Simulation summary

MoN (molybdenum mononitride) in Pnma, no. 62, vacancy-mediated Cr diffusion, on the Mo site, paired with a V_Mo, axes b < c < a by r2SCAN => Bader charge of Cr in the lowest-energy configuration 1.52 e, local magnetic moment on Cr in the most stable configuration 2.39 μ_B, ground-state relaxation volume -7.4 Å^3, minimum Cr-N distance in the ground state 2.10 Å